Relaxed structures from a DFT study of Li on Al's site in Al7BN8 (Cm)

They can include metastable forms and reference structures, such as a clean host or a free molecule. Learned potentials proposed many of the starting structures, and made any amorphous part.

A periodic cell (Al104B15LiN120, charge +1, atomic moments summing to 0.7 μB), relaxed in r2SCAN with forces of up to 0.17 eV/Å left:
240
Lattice="9.7746 -9.1373 5.2844 -9.7746 -9.1373 -5.2844 4.8652 -9.1373 -10.5552" pbc="T T T"
N -1.499 -15.942 -13.63
Al -4.795 -16.736 -13.161
Al 0.07 -19.765 -13.141
Al 0.085 -13.64 -13.115
N -1.885 -19.683 -13.025
N 0.804 -21.303 -12.297
N 0.606 -18.208 -12.312
N -4.204 -15.223 -12.288
N 0.886 -15.168 -12.285
Al -2.391 -14.996 -12.277
B -2.58 -18.715 -12.058
N 2.971 -21.315 -10.687
N -1.935 -18.337 -10.711
N 2.995 -15.22 -10.67
N 3.146 -24.334 -10.57
Al -0.009 -18.273 -10.584
N 3.12 -18.274 -10.551
Al -4.888 -15.222 -10.57
N -1.743 -15.236 -10.582
Al 0.143 -15.216 -10.555
Al -0.007 -12.153 -10.553
N -1.908 -12.133 -10.638
Al 0.119 -21.326 -10.54
N 3.144 -12.172 -10.537
Al 2.487 -22.873 -9.659
N 0.597 -19.765 -9.659
Al 2.485 -19.763 -9.659
N 0.595 -16.777 -9.662
Al 2.49 -16.781 -9.664
N -4.275 -16.728 -9.657
Al -2.406 -16.716 -9.68
N -4.261 -13.728 -9.655
Al -2.379 -13.721 -9.653
Al 2.495 -13.659 -9.66
Al 2.49 -10.681 -9.664
N 5.347 -25.926 -9.641
N 5.516 -22.823 -9.639
N 5.499 -19.828 -9.642
N 5.497 -16.733 -9.645
N 0.609 -13.668 -9.649
N 5.5 -13.731 -9.641
N 0.617 -10.667 -9.636
N 5.5 -10.637 -9.644
Al 4.941 -22.841 -7.857
Al 0.078 -19.809 -7.87
Al 4.955 -19.769 -7.86
Al 9.844 -19.78 -7.853
Al 4.954 -16.759 -7.869
Al 0.067 -16.739 -7.88
Al 9.839 -16.728 -7.863
Al -4.804 -13.686 -7.874
Al 0.073 -13.709 -7.872
Al 4.952 -13.702 -7.87
Al -4.815 -10.659 -7.86
Al 4.935 -10.706 -7.89
Al 0.076 -10.636 -7.866
N 3.044 -22.966 -7.812
N 7.926 -19.85 -7.796
N 3.032 -19.666 -7.82
N 3.033 -16.876 -7.823
N -1.85 -16.633 -7.838
N 7.923 -16.606 -7.805
N -1.844 -13.83 -7.815
N 7.929 -13.841 -7.814
N 3.036 -13.572 -7.815
N -6.729 -10.776 -7.833
N 3.039 -10.78 -7.811
N -1.837 -10.521 -7.801
N 3.058 -7.483 -7.776
N 7.929 -22.483 -7.676
N 0.665 -21.319 -7.011
Al 2.506 -21.318 -6.994
N 5.697 -21.289 -7.009
N 10.45 -21.274 -6.974
B 7.353 -21.23 -6.958
N 0.82 -18.271 -7.036
B 2.453 -18.278 -7.026
N 5.543 -18.258 -6.994
N 10.593 -18.253 -7.021
Al 7.386 -18.235 -6.974
N -4.06 -15.227 -7.035
B -2.435 -15.221 -7.02
N 0.656 -15.228 -7.017
Al 2.496 -15.227 -7.022
N 5.708 -15.227 -7.022
B 7.344 -15.236 -7.01
N 10.424 -15.217 -6.999
Al 7.376 -12.257 -6.972
B -7.305 -12.17 -7.01
N -4.222 -12.175 -7.006
Al -2.383 -12.172 -6.997
N 0.825 -12.177 -7.027
B 2.451 -12.175 -7.021
N 5.541 -12.194 -6.994
N 5.746 -9.199 -6.985
N -4.045 -9.13 -7.03
B -2.411 -9.137 -7.006
N 0.674 -9.131 -7.005
Al 2.505 -9.131 -6.991
N 2.986 -18.283 -5.429
N 12.743 -18.283 -5.425
N -1.906 -15.229 -5.423
N 7.869 -15.23 -5.403
N -6.784 -12.192 -5.408
N 2.989 -12.172 -5.419
N -1.851 -9.161 -5.423
N 2.99 -6.089 -5.401
N 3.144 -21.318 -5.271
Al 5.02 -21.303 -5.255
Al 0.125 -18.277 -5.28
Al 4.887 -18.269 -5.279
Al 9.919 -18.254 -5.254
Al -0.013 -15.228 -5.304
N 3.135 -15.229 -5.295
Al 5.016 -15.231 -5.271
Al 9.778 -15.232 -5.277
Al -4.888 -12.174 -5.29
N -1.746 -12.183 -5.271
Al 0.122 -12.176 -5.276
Al 4.883 -12.19 -5.277
N -6.56 -9.195 -5.315
Al 0.029 -9.15 -5.291
Al -4.74 -9.14 -5.266
N 3.13 -9.145 -5.256
Al 0.163 -6.081 -5.267
N 8.032 -18.251 -5.249
N 8.011 -12.203 -5.249
Al 4.987 -9.145 -5.227
Al 2.486 -16.741 -4.456
Al 2.484 -13.721 -4.455
N 0.621 -19.815 -4.376
Al 2.501 -19.833 -4.38
N 5.501 -19.756 -4.354
Al -2.39 -16.779 -4.383
Al 7.384 -16.774 -4.36
N 0.613 -16.725 -4.384
N 10.432 -16.712 -4.357
Al 12.344 -16.712 -4.372
N -4.269 -13.679 -4.376
Al -2.395 -13.671 -4.392
N 0.613 -13.729 -4.381
N 5.494 -13.69 -4.351
Al 7.383 -13.697 -4.358
N 10.381 -13.728 -4.356
N -4.26 -10.695 -4.351
Al -2.381 -10.69 -4.379
Al -7.263 -10.599 -4.411
N 0.625 -10.646 -4.357
Al 2.498 -10.635 -4.363
Li -7.411 -7.829 -4.402
N -4.078 -7.649 -4.401
Al -2.256 -7.606 -4.39
N 0.62 -7.641 -4.363
Al 2.501 -7.644 -4.371
N 0.634 -4.533 -4.366
Al 2.512 -4.528 -4.372
Al 7.383 -19.732 -4.346
N 5.495 -16.765 -4.349
N 5.499 -10.695 -4.35
Al 7.374 -10.747 -4.316
Al -4.629 -7.513 -2.676
Al 0.058 -16.794 -2.609
Al 9.867 -16.755 -2.586
Al 4.971 -16.733 -2.568
N 3.013 -16.57 -2.581
N 3.012 -13.888 -2.57
Al -4.795 -13.711 -2.597
Al 0.048 -13.668 -2.61
Al 4.968 -13.736 -2.573
Al 9.85 -13.699 -2.576
Al 0.076 -10.667 -2.582
Al 4.958 -10.659 -2.569
Al 0.105 -7.601 -2.574
Al 4.966 -7.625 -2.585
Al 0.115 -4.572 -2.582
N -1.838 -16.863 -2.542
N 7.936 -16.86 -2.519
N -1.849 -13.57 -2.545
N 7.92 -13.589 -2.515
N -1.845 -10.773 -2.527
N 7.932 -10.794 -2.511
N 3.047 -10.568 -2.519
N 3.052 -7.751 -2.53
N -1.804 -7.477 -2.515
N -1.79 -4.673 -2.511
N 3.057 -4.441 -2.531
B 2.335 -15.238 -2.228
N 0.88 -15.227 -1.805
N 0.671 -18.271 -1.732
Al 2.508 -18.272 -1.683
Al -2.38 -15.22 -1.721
N 5.508 -15.227 -1.652
Al 7.387 -15.231 -1.684
N 10.614 -15.226 -1.737
B 12.238 -15.236 -1.717
B -2.427 -12.17 -1.729
N 0.658 -12.191 -1.721
Al 2.489 -12.208 -1.696
N 5.704 -12.196 -1.734
B 7.35 -12.196 -1.707
Al -2.382 -9.117 -1.722
N 0.839 -9.145 -1.741
B 2.464 -9.145 -1.716
N 5.552 -9.14 -1.727
Al 7.391 -9.135 -1.711
N 0.69 -6.088 -1.719
Al 2.526 -6.092 -1.713
B -2.373 -6.05 -1.709
Al -2.352 -3.024 -1.708
N 0.845 -3.036 -1.745
N 7.888 -12.175 -0.128
N 2.999 -9.147 -0.133
Al 0.006 -18.272 -0.011
Al 0.164 -15.247 0.022
N 8.066 -15.211 0.022
Al 0.004 -12.186 0
N 3.155 -12.232 0.025
Al 5.045 -12.191 0.034
Al 9.787 -12.177 -0.007
Al 0.139 -9.141 0.014
Al 4.897 -9.134 -0.006
N 8.026 -9.13 0.011
Al 0.025 -6.091 -0.004
N 3.152 -6.1 0.013
Al 5.024 -6.089 0.011
Al 0.155 -3.046 0.01
Al 5.038 -15.265 0.133
Al 7.45 -13.721 0.934
Al 2.52 -10.685 0.911
N 5.509 -10.63 0.915
Al 7.394 -10.622 0.907
Al 2.512 -7.586 0.905
N 5.507 -7.636 0.911
Al 2.513 -4.606 0.895
N 3.333 -15.271 0.978
N 5.583 -13.695 0.958
Al 2.499 -13.575 1.106
Al 9.866 -10.647 2.69
N 7.948 -10.523 2.743
B 7.352 -9.136 3.558

A periodic cell (Al41B6LiN48, charge -2), relaxed in r2SCAN with forces of up to 0.28 eV/Å left:
96
Lattice="9.7657 0 0.0055 4.8829 -9.1373 0.0027 -0.0177 0 -10.5579" pbc="T T T"
Al 4.901 -9.128 -10.543
Al 9.88 -9.135 -10.52
Al 5.034 -6.118 -10.519
N 12.897 -6.076 -10.545
Al 9.898 -3.055 -10.529
Al 4.874 -3.043 -10.546
N 8.023 -3.033 -10.53
Al 2.49 -4.61 -9.654
Al 7.388 -4.565 -9.676
Li 7.364 -7.66 -9.638
N 5.35 -7.65 -9.628
N 10.414 -7.593 -9.624
Al 12.319 -7.586 -9.642
N 10.376 -4.607 -9.634
N 5.501 -4.541 -9.636
N 5.521 -1.558 -9.626
Al 7.389 -1.55 -9.648
Al 2.514 -1.451 -9.65
N 10.39 -1.513 -9.632
Al 9.805 -7.656 -7.86
Al 4.979 -7.613 -7.874
Al 4.967 -4.598 -7.865
Al 9.841 -4.577 -7.861
Al 4.967 -1.522 -7.858
Al 9.866 -1.528 -7.857
N 12.8 -7.487 -7.76
N 3.044 -4.707 -7.802
N 7.927 -4.458 -7.803
N 7.945 -1.652 -7.801
N 3.062 -1.433 -7.797
N 7.954 -7.789 -7.632
B 7.372 -9.086 -6.981
N 5.55 -6.098 -6.984
Al 7.397 -6.138 -6.984
N 10.59 -6.106 -7.009
B 12.221 -6.122 -6.999
Al 2.511 -3.056 -6.99
N 5.715 -3.061 -7.012
B 7.348 -3.062 -7.004
N 10.432 -3.058 -6.996
N 0.835 -0.003 -6.998
N 5.562 -0.021 -6.98
Al 7.397 -0.006 -6.976
N 12.76 -6.101 -5.383
N 7.878 -3.047 -5.411
Al 4.893 -6.1 -5.275
Al 9.897 -6.101 -5.256
N 3.145 -3.059 -5.258
Al 9.776 -3.058 -5.28
Al 5.021 -3.047 -5.256
Al 0.149 -0.007 -5.254
N 2.993 -0.024 -5.333
Al 4.883 -0.009 -5.27
N 8.022 -6.085 -5.236
N 8.034 -0.009 -5.244
Al 12.277 -7.653 -4.356
N 5.511 -7.594 -4.351
N 10.397 -7.646 -4.354
N 5.501 -4.594 -4.357
Al 7.384 -4.592 -4.375
N 10.399 -4.551 -4.357
Al 2.51 -4.55 -4.366
Al 2.503 -1.571 -4.352
Al 7.39 -1.499 -4.363
Al 7.398 -7.587 -4.345
N 10.383 -1.565 -4.349
N 5.511 -1.507 -4.345
Al 4.979 -7.625 -2.566
Al 9.848 -7.609 -2.57
Al 4.976 -4.56 -2.57
N 7.945 -4.635 -2.572
Al 9.845 -4.58 -2.576
Al 4.959 -1.532 -2.561
Al 9.857 -1.516 -2.565
N 12.826 -7.737 -2.52
N 7.942 -7.491 -2.522
N 3.06 -4.451 -2.53
N 3.045 -1.671 -2.529
N 7.94 -1.4 -2.525
Al 7.41 -9.127 -1.664
N 5.718 -6.086 -1.738
B 7.362 -6.078 -1.671
N 10.442 -6.095 -1.719
Al 12.28 -6.092 -1.697
N 10.609 -3.051 -1.731
B 2.478 -3.042 -1.711
N 5.56 -3.044 -1.707
Al 7.406 -3.042 -1.7
N 0.679 -0.006 -1.723
N 5.733 0 -1.739
B 7.353 -0.01 -1.706
N 7.893 -5.989 -0.221
N 2.993 -3.061 -0.119
N 7.884 -0.019 -0.142
Al 9.736 -6.121 0.004
N 3.209 -0.074 -0.021

A periodic cell (Al41B6LiN48, charge +4), relaxed in HSE06 with forces of up to 0.30 eV/Å left:
96
Lattice="9.7657 0 0.0055 4.8829 -9.1373 0.0027 -0.0177 0 -10.5579" pbc="T T T"
Al 10.035 -6.175 -10.491
Al 9.918 -3.041 -10.542
N 7.87 -8.696 -10.325
N 8.167 -7.535 -9.807
N 5.029 -7.663 -9.572
N 10.708 -7.585 -9.626
Al 12.618 -7.506 -9.598
Al 2.493 -4.56 -9.633
N 5.533 -4.552 -9.648
N 10.339 -4.598 -9.625
Al 7.412 -1.572 -9.619
Al 2.498 -1.485 -9.593
N 5.477 -1.53 -9.645
N 10.387 -1.456 -9.631
Al 7.293 -4.235 -9.424
Li 6.607 -8.539 -8.773
N 8.116 -7.361 -8.473
Al 10.076 -7.546 -7.925
Al 4.954 -1.482 -7.851
Al 9.802 -1.547 -7.854
Al 4.824 -7.542 -7.751
N 3.046 -4.686 -7.801
Al 4.938 -4.57 -7.848
Al 9.85 -4.526 -7.831
N 7.905 -1.61 -7.797
N 12.744 -7.433 -7.662
N 7.936 -4.316 -7.735
N 2.996 -1.388 -7.735
Al 7.408 -6.014 -7.143
N 10.374 -9.093 -7.012
Al 12.222 -9.12 -6.954
N 5.583 -6.08 -7.011
N 10.606 -6.03 -6.999
N 5.697 -3.02 -7.027
B 7.329 -2.993 -6.951
N 10.427 -3.019 -6.982
N 0.866 -0.025 -7.002
B 12.212 -6.073 -6.936
Al 2.489 -3.107 -6.938
B 2.316 -0.427 -6.742
N 8.008 -6.133 -5.406
N 12.737 -6.058 -5.38
N 7.851 -3.011 -5.419
N 2.947 -0.071 -5.429
Al 4.872 -6.066 -5.284
Al 9.883 -6.08 -5.279
Al 4.992 -3.035 -5.262
Al 9.755 -3.028 -5.265
Al 4.873 -0.004 -5.292
N 7.989 0 -5.252
N 3.117 -3.034 -5.225
Al 0.079 -0.006 -5.225
Al 7.335 -7.595 -4.503
Al 7.368 -4.6 -4.504
N 5.479 -7.584 -4.386
N 10.347 -7.628 -4.39
Al 12.237 -7.628 -4.391
N 5.499 -4.583 -4.375
Al 2.465 -4.522 -4.357
N 10.343 -4.541 -4.355
N 5.466 -1.492 -4.365
Al 7.346 -1.485 -4.371
Al 2.481 -1.586 -4.28
N 10.378 -1.537 -4.339
Al 4.933 -7.63 -2.613
Al 9.829 -7.566 -2.63
N 7.881 -7.396 -2.614
N 7.882 -4.737 -2.598
Al 9.832 -4.573 -2.585
Al 4.928 -4.507 -2.609
Al 4.936 -1.512 -2.586
Al 9.845 -1.494 -2.571
N 12.795 -7.736 -2.539
N 3.014 -4.378 -2.516
N 7.921 -1.383 -2.542
N 3.023 -1.558 -2.426
B 7.205 -6.061 -2.254
B 7.356 -0.001 -1.866
N 10.591 -9.103 -1.843
N 5.766 -6.079 -1.797
N 5.544 -9.103 -1.693
Al 7.369 -8.991 -1.685
N 10.387 -6.087 -1.701
Al 12.261 -6.056 -1.729
B 2.438 -3.007 -1.709
N 5.536 -3.023 -1.724
Al 7.361 -3.042 -1.738
N 10.583 -3.032 -1.732
N 7.767 -0.054 -0.175
N 2.977 -2.965 -0.098
Al 10.625 -9.102 -0.027
Al 5.041 -6.095 0
N 12.934 -5.97 -0.038
N 8.045 -3.066 -0.005
Al 4.877 -3.025 -0.024
Al 9.679 -0.018 -0.029

A periodic cell (Al41B6LiN48, charge +1, net moment 1 μB), relaxed in HSE06 with forces of up to 0.14 eV/Å left:
96
Lattice="9.7657 0 0.0055 4.8829 -9.1373 0.0027 -0.0177 0 -10.5579" pbc="T T T"
Al 5.029 -6.117 -10.542
N 8.01 -3.112 -10.54
Al 9.901 -3.078 -10.529
Al 5.013 -0.007 -10.534
Al 9.907 -6.154 -10.427
Li 7.189 -7.838 -9.67
N 10.601 -7.661 -9.674
Al 12.459 -7.619 -9.669
Al 7.362 -1.565 -9.665
Al 2.484 -1.468 -9.683
N 5.284 -7.675 -9.64
N 8.192 -6.154 -9.591
Al 2.524 -4.6 -9.647
N 5.508 -4.561 -9.644
N 10.429 -4.579 -9.598
N 5.482 -1.577 -9.624
N 10.368 -1.524 -9.638
Al 7.356 -4.453 -9.467
N 8.277 -6.808 -8.37
Al 10.018 -7.519 -7.961
Al 4.967 -7.608 -7.86
Al 4.951 -4.567 -7.86
Al 9.796 -1.557 -7.882
Al 4.942 -1.487 -7.855
N 3.064 -4.704 -7.797
Al 9.83 -4.536 -7.841
N 7.891 -1.577 -7.798
N 12.818 -7.461 -7.74
N 7.898 -4.208 -7.688
N 2.988 -1.406 -7.745
N 10.355 -9.069 -7.02
Al 12.225 -9.094 -6.978
N 5.564 -6.091 -7.005
B 12.248 -6.086 -6.977
N 10.65 -6.043 -6.997
Al 7.373 -5.872 -7.023
Al 2.482 -3.117 -6.97
N 5.676 -3.008 -7.002
B 7.329 -2.958 -6.969
N 10.417 -3.032 -6.974
N 0.852 -0.063 -6.985
B 2.291 -0.456 -6.78
N 12.74 -6.094 -5.382
N 7.841 -3.002 -5.372
N 2.939 -0.084 -5.441
Al 4.861 -6.097 -5.294
N 8.008 -6.115 -5.326
Al 9.895 -6.101 -5.277
Al 4.982 -3.044 -5.257
Al 9.739 -3.045 -5.266
Al 4.865 -0.011 -5.295
N 3.106 -3.072 -5.247
Al 0.063 -0.023 -5.237
N 7.967 -0.005 -5.249
Al 7.331 -7.618 -4.48
N 5.47 -7.606 -4.384
N 10.335 -7.647 -4.358
Al 12.229 -7.647 -4.361
Al 2.466 -4.558 -4.362
N 5.487 -4.601 -4.373
Al 7.361 -4.587 -4.444
N 5.456 -1.496 -4.358
N 10.343 -4.559 -4.349
Al 2.462 -1.623 -4.313
N 10.356 -1.557 -4.343
Al 7.337 -1.486 -4.34
Al 4.919 -7.673 -2.6
Al 9.827 -7.615 -2.571
N 7.871 -7.455 -2.608
N 7.876 -4.78 -2.573
Al 9.829 -4.614 -2.569
Al 4.915 -4.55 -2.6
Al 4.934 -1.542 -2.568
Al 9.819 -1.538 -2.565
N 12.78 -7.75 -2.525
N 3.008 -4.458 -2.527
N 3.018 -1.677 -2.518
N 7.902 -1.437 -2.518
B 7.2 -6.123 -2.244
N 5.756 -6.113 -1.809
N 5.703 -0.016 -1.752
N 10.367 -6.111 -1.661
Al 12.237 -6.107 -1.695
B 2.447 -3.061 -1.712
N 5.529 -3.068 -1.723
Al 7.358 -3.084 -1.699
N 10.572 -3.074 -1.735
N 0.659 -0.018 -1.741
Al 2.494 -0.01 -1.677
B 7.324 -0.042 -1.71
N 7.884 -0.073 -0.187
N 2.981 -3.058 -0.133
N 12.939 -6.062 -0.015
Al 4.874 -3.054 -0.002
N 3.2 -0.053 -0.024
Al 9.771 -0.039 -0.018

A periodic cell (Al41B6LiN48), relaxed in HSE06 with forces of up to 0.11 eV/Å left:
96
Lattice="9.7657 0 0.0055 4.8829 -9.1373 0.0027 -0.0177 0 -10.5579" pbc="T T T"
Al 4.858 -3.049 -10.553
Al 9.894 -9.126 -10.519
Al 5.08 -6.123 -10.526
N 8.011 -3.102 -10.542
Al 9.902 -3.087 -10.519
Al 9.824 -6.141 -10.402
Li 7.228 -7.798 -9.653
N 10.608 -7.642 -9.674
Al 12.466 -7.606 -9.662
N 8.091 -6.17 -9.749
Al 7.362 -1.567 -9.663
Al 2.484 -1.466 -9.683
N 5.271 -7.691 -9.634
Al 2.536 -4.609 -9.644
N 10.449 -4.579 -9.593
N 5.51 -4.544 -9.642
N 5.483 -1.567 -9.622
N 10.368 -1.529 -9.637
Al 7.382 -4.495 -9.493
N 8.244 -6.867 -8.357
Al 9.953 -7.491 -7.973
Al 4.994 -7.607 -7.858
Al 4.968 -4.563 -7.86
Al 9.81 -4.573 -7.851
Al 9.793 -1.568 -7.88
Al 4.94 -1.476 -7.854
N 3.081 -4.703 -7.792
N 7.889 -1.568 -7.797
N 12.838 -7.455 -7.73
N 7.887 -4.202 -7.696
N 2.985 -1.414 -7.742
Al 7.398 -5.904 -7.067
N 10.351 -9.054 -7.025
Al 12.219 -9.078 -6.984
N 5.573 -6.083 -6.998
B 12.255 -6.091 -6.974
N 10.678 -6.049 -6.988
Al 2.476 -3.128 -6.973
N 10.409 -3.051 -6.979
N 5.674 -2.997 -6.998
B 7.326 -2.961 -6.982
N 0.847 -0.077 -6.978
B 2.293 -0.452 -6.787
N 12.751 -6.093 -5.365
N 7.842 -3 -5.369
N 2.941 -0.084 -5.442
Al 4.869 -6.093 -5.295
N 8.009 -6.112 -5.333
Al 9.897 -6.101 -5.283
Al 9.738 -3.051 -5.27
Al 4.98 -3.042 -5.257
Al 4.868 -0.005 -5.3
N 3.1 -3.073 -5.246
Al 0.057 -0.025 -5.238
N 7.959 -0.002 -5.247
Al 7.335 -7.613 -4.485
Al 7.363 -4.591 -4.452
N 5.471 -7.608 -4.383
N 10.336 -7.645 -4.352
Al 12.23 -7.642 -4.354
Al 2.467 -4.56 -4.355
N 5.488 -4.596 -4.369
N 5.452 -1.493 -4.355
N 10.344 -4.561 -4.344
Al 2.461 -1.62 -4.315
N 10.354 -1.56 -4.344
Al 7.335 -1.487 -4.341
Al 4.919 -7.668 -2.596
Al 9.83 -7.607 -2.561
N 7.874 -7.455 -2.613
N 7.879 -4.779 -2.573
Al 4.915 -4.552 -2.594
Al 9.832 -4.619 -2.563
Al 4.932 -1.536 -2.562
Al 9.82 -1.539 -2.564
N 12.78 -7.747 -2.52
N 3.007 -4.456 -2.52
N 3.018 -1.674 -2.521
N 7.903 -1.438 -2.522
B 7.207 -6.124 -2.233
N 5.757 -6.113 -1.816
Al 12.234 -6.106 -1.674
B 2.447 -3.062 -1.704
N 5.529 -3.065 -1.721
Al 7.359 -3.083 -1.697
N 10.571 -3.074 -1.731
N 0.659 -0.018 -1.741
Al 2.494 -0.003 -1.674
N 5.704 -0.013 -1.747
B 7.323 -0.037 -1.7
N 10.368 -6.107 -1.646
N 7.882 -0.072 -0.188
N 2.983 -3.059 -0.135
N 12.973 -6.06 -0.014
N 3.203 -0.07 -0.032
Al 9.77 -0.041 -0.013

A periodic cell (Al41B6LiN48, charge -2), relaxed in HSE06:
96
Lattice="9.7657 0 0.0055 4.8829 -9.1373 0.0027 -0.0177 0 -10.5579" pbc="T T T"
Al 4.848 -3.052 -10.55
N 7.997 -3.045 -10.552
Al 4.958 -6.136 -10.497
N 12.84 -6.086 -10.546
Al 9.876 -3.065 -10.544
Al 4.958 -0.01 -10.527
Al 9.742 -0.005 -10.543
Al 2.449 -4.614 -9.653
Al 7.346 -4.575 -9.705
Al 7.36 -1.558 -9.664
N 5.315 -7.665 -9.623
Li 7.323 -7.718 -9.584
N 10.367 -7.6 -9.632
Al 12.268 -7.596 -9.639
N 5.464 -4.561 -9.647
N 10.33 -4.624 -9.649
N 5.49 -1.565 -9.632
Al 2.482 -1.47 -9.641
N 10.358 -1.523 -9.637
Al 9.775 -7.665 -7.859
Al 4.947 -7.62 -7.866
Al 4.942 -4.601 -7.867
Al 9.808 -4.583 -7.869
Al 4.933 -1.528 -7.864
Al 9.834 -1.54 -7.862
N 12.767 -7.485 -7.764
N 3.015 -4.719 -7.806
N 7.894 -4.474 -7.835
N 7.91 -1.646 -7.827
N 3.027 -1.426 -7.789
N 7.924 -7.805 -7.62
B 7.337 -9.088 -6.975
N 5.527 -6.103 -6.989
Al 7.374 -6.143 -6.985
N 10.566 -6.116 -7.019
B 12.195 -6.131 -7.004
Al 2.485 -3.064 -6.993
N 5.69 -3.061 -7.03
N 10.408 -3.066 -7.007
B 7.327 -3.041 -7.032
N 0.806 -0.015 -6.997
N 5.531 -0.03 -6.981
Al 7.365 -0.01 -6.982
N 7.842 -3.022 -5.513
N 12.74 -6.118 -5.403
Al 4.871 -6.109 -5.281
Al 9.877 -6.1 -5.263
N 3.131 -3.058 -5.268
Al 5.005 -3.054 -5.267
Al 9.741 -3.076 -5.288
Al 0.116 -0.018 -5.256
N 2.953 -0.027 -5.316
Al 4.847 -0.019 -5.271
N 8 -0.007 -5.251
N 7.996 -6.078 -5.229
Al 12.234 -7.655 -4.361
Al 2.525 -4.559 -4.378
N 5.485 -4.606 -4.362
N 10.436 -4.561 -4.405
Al 7.378 -4.528 -4.43
Al 2.468 -1.589 -4.35
N 10.342 -1.578 -4.352
N 5.495 -1.516 -4.353
Al 7.378 -1.51 -4.365
N 10.343 -7.652 -4.348
N 5.475 -7.604 -4.346
Al 7.356 -7.575 -4.336
N 8.067 -4.217 -2.803
Al 4.912 -7.669 -2.576
Al 9.815 -7.599 -2.559
Al 5.006 -4.585 -2.563
Al 9.844 -4.513 -2.635
Al 4.946 -1.54 -2.569
Al 9.804 -1.54 -2.57
N 12.776 -7.715 -2.521
N 7.874 -7.518 -2.461
N 3.071 -4.46 -2.527
N 3.034 -1.696 -2.531
N 7.889 -1.29 -2.508
N 10.573 -9.128 -1.735
B 12.203 -9.128 -1.721
N 5.706 -6.17 -1.704
N 10.391 -6.061 -1.748
Al 12.235 -6.074 -1.708
N 5.542 -3.05 -1.705
B 2.468 -3.044 -1.706
Al 7.391 -2.955 -1.732
N 10.634 -3.041 -1.728
Al 2.487 -0.075 -1.657
N 0.643 -0.032 -1.726
B 7.215 -6.463 -1.483
N 7.847 -6.053 -0.238
N 2.973 -3.074 -0.116
N 7.842 -0.012 -0.145
Al 9.713 -6.132 -0.021
N 3.167 -0.091 -0.015

A periodic cell (Al41B6LiN48, charge -1, net moment 1 μB), relaxed in HSE06 with forces of up to 0.17 eV/Å left:
96
Lattice="9.7657 0 0.0055 4.8829 -9.1373 0.0027 -0.0177 0 -10.5579" pbc="T T T"
N 3.144 -0.081 -10.554
Al 4.962 -6.133 -10.498
N 12.848 -6.086 -10.549
Al 9.876 -3.06 -10.549
Al 4.959 -0.013 -10.535
Al 9.744 -0.004 -10.538
Li 7.304 -7.669 -9.726
Al 12.265 -7.591 -9.654
Al 2.451 -4.613 -9.66
N 5.462 -4.558 -9.651
Al 7.342 -4.565 -9.72
N 10.333 -4.621 -9.654
Al 7.359 -1.559 -9.672
N 5.346 -7.662 -9.608
N 10.355 -7.595 -9.641
N 5.485 -1.562 -9.632
Al 2.474 -1.477 -9.645
N 10.357 -1.521 -9.634
Al 9.884 -7.655 -7.863
Al 4.924 -7.627 -7.863
Al 4.934 -4.598 -7.876
Al 9.81 -4.578 -7.879
N 7.897 -4.47 -7.852
Al 9.82 -1.554 -7.868
Al 4.933 -1.531 -7.866
N 12.754 -7.492 -7.772
N 3.013 -4.72 -7.809
N 7.901 -1.65 -7.828
N 3.014 -1.415 -7.773
N 7.955 -7.833 -7.507
N 5.515 -6.109 -6.995
Al 7.338 -6.057 -6.977
N 10.567 -6.107 -7.018
B 12.202 -6.124 -7.001
Al 2.477 -3.075 -6.987
N 5.683 -3.061 -7.032
N 10.404 -3.069 -7.008
B 7.319 -3.024 -7.031
N 0.801 -0.029 -6.996
N 5.527 -0.033 -6.979
Al 7.366 -0.02 -6.98
B 2.419 -0.071 -6.941
N 7.84 -3.024 -5.516
N 12.735 -6.119 -5.407
N 2.958 -0.023 -5.35
Al 4.862 -6.111 -5.278
N 8.002 -6.093 -5.255
Al 9.889 -6.1 -5.259
N 3.132 -3.056 -5.269
Al 5.005 -3.059 -5.265
Al 9.741 -3.076 -5.288
Al 4.865 -0.023 -5.262
N 7.996 -0.009 -5.254
Al 0.106 -0.02 -5.248
Al 12.233 -7.658 -4.359
N 5.476 -7.605 -4.351
Al 2.524 -4.557 -4.375
N 5.49 -4.613 -4.369
N 10.435 -4.562 -4.409
Al 7.38 -4.527 -4.431
N 10.345 -1.576 -4.353
N 5.493 -1.52 -4.355
Al 7.377 -1.511 -4.362
N 10.341 -7.653 -4.348
Al 7.35 -7.573 -4.334
Al 2.465 -1.598 -4.346
N 8.066 -4.236 -2.802
Al 4.914 -7.669 -2.576
Al 9.818 -7.599 -2.557
Al 5.009 -4.581 -2.568
Al 9.848 -4.512 -2.638
Al 4.95 -1.541 -2.571
Al 9.809 -1.534 -2.566
N 12.779 -7.715 -2.525
N 7.876 -7.515 -2.469
N 3.074 -4.458 -2.528
N 3.038 -1.684 -2.53
N 7.893 -1.29 -2.51
N 10.395 -6.059 -1.754
N 10.574 -9.129 -1.736
B 12.207 -9.127 -1.725
N 5.706 -6.167 -1.709
Al 12.239 -6.074 -1.712
B 2.465 -3.045 -1.709
N 5.546 -3.049 -1.709
Al 7.394 -2.959 -1.741
N 10.634 -3.039 -1.731
Al 2.489 -0.069 -1.655
N 0.646 -0.027 -1.717
B 7.216 -6.449 -1.501
N 7.848 -6.047 -0.246
N 2.974 -3.069 -0.117
N 7.844 -0.005 -0.141
Al 9.716 -6.118 -0.035
Al 4.867 -3.05 0
N 8.016 -3.043 -0.002
